Task: estimate the DFT-r2SCAN result for cubic Pa2F9 (I-43m, No. 217).
Answer: density of states at the Fermi energy including spin-orbit interaction 0.77 per eV per atom

Q: What does r2SCAN+U give for Ag2CuNpO6 (C2/m)?
A: The Ag 4d PDOS at E_F (states/eV/Ag atom) is 0.36, the Cu 3d PDOS at E_F (states/eV/Cu atom) is 0.11, the Np 6d PDOS at E_F (states/eV/Np atom) is 0.007, the Np 5f PDOS at E_F (states/eV/Np atom) is 0.28 and the O 2p PDOS at E_F (states/eV/O atom) is 0.25.

Task: estimate the DFT-r2SCAN result for ZrPt5As (P4/mmm).
Answer: average volume per atom 16.6 Å3/atom

Q: What does DFT-r2SCAN give for SrAgIn2 (Cmcm)?
A: The average QTAIM charge of Sr is 1.35 e, the average QTAIM charge of Ag is -0.75 e and the average QTAIM charge of In is -0.30 e.

Q: What does DFT-r2SCAN give for trigonal KHgZnF6 (P-31c, No. 163)?
A: The density of states at the Fermi energy including spin-orbit interaction is 0.40 per eV per atom.

Task: estimate the r2SCAN+U result for rhombohedral RbIn2PuI6 (R3, No. 146).
Answer: depth of the other spin channel's band edge below the valence band maximum 0.06 eV and opposite-spin CBM relative to the overall CBM 1.75 eV

Q: What does DFT-r2SCAN give for monoclinic LiBa2OsN4 (P2_1/m, No. 11)?
A: The N(E_F) is 0.30 per eV per atom.

Task: estimate the r2SCAN+rVV10 result for Rb2TiTeSe2 (C2/m).
Answer: d_NN(Ti–Se) 2.33 Å, d_NN(Ti–Te) 2.56 Å and d_NN(Rb–Se) 3.37 Å

Q: What does DFT-r2SCAN give for monoclinic Ca2YbSbO6 (Pc, No. 7)?
A: The average QTAIM charge of Ca is 1.59 e, the average QTAIM charge of Yb is 2.16 e, the average QTAIM charge of Sb is 3.04 e and the average QTAIM charge of O is -1.40 e.

Task: estimate the r2SCAN+U+rVV10 shifted to the HSE06 gap result for rhombohedral Na3Li3CoBr8 (R-3m, No. 166).
Answer: static index of refraction (electronic only) 1.78, ε_∞ 3.16, real refractive index (589 nm) 1.81, birefringence in the long-wavelength limit 0.004, double refraction for 589 nm light 0.005 and Abbe no. 35

Q: What does DFT-r2SCAN give for rhombohedral CsK(BF4)2 (R-3m, No. 166)?
A: The valence-band separation E_v1 − E_v2 is 0.00 eV.

Task: estimate the r2SCAN+rVV10 result for rhombohedral Sr2TeSe (R-3m, No. 166).
Answer: shear modulus 26.7 GPa, Young modulus 65.8 GPa, Poisson's ratio ν 0.23, D_calc 4.72 g/cm³, bulk modulus 41.2 GPa and universal anisotropy factor A_U 0.79